Calculated properties

We ran MACE-MPA-0 (machine-learned potential) on Ta (space group Im-3m) and found that its ΔE relative to P42/mnm is -35.04 meV per atom.

We ran DFT (r2SCAN) on VS₂ (space group #58) (remark: doubtful: it includes the strain energy of another functional's geometry) and found that its ΔE relative to P42/mnm is -86.33 meV per atom.

We ran DFT-PBE on rock salt ZnO and found that its ΔE relative to P42/mnm is 126.3 meV per atom.

When NiBr₂ (space group #164) (started as C2/m) is calculated with rev-vdW-DF2 (remark: doubtful: the cells may be in different spin or electronic states, so their differences needn't come from the stated change), the ΔE relative to P42/mnm is -75.90 meV per atom.